First-principles data

| Compound | Space group | System | Functional | Remark | Result |
|---|---|---|---|---|---|
| trigonal Y3PtAu2In3 | P31m, No. 157 | - | HSE06 | - | mean density of states in a window of roughly ±0.4 eV centred on E_F 0.415 states/eV per atom |
| tetragonal Nb2Fe(100) | I4/mcm, No. 140 | 12.0 Å film | LDA | - | mean density of states in a window of roughly ±0.2 eV centred on E_F 1.165 states/eV per atom |
| SrS3 | Aea2 | (010) surface, 8.1 Å film | optB88-vdW | - | electron affinity χ 3.7 eV |
| Fe2Co3 | - | film with its surfaces parallel to the (0001) planes, about 10 Å thick ({111} on the underlying cubic axes) | HISS | not the ground state | calculated electronic band gap 0.0 eV |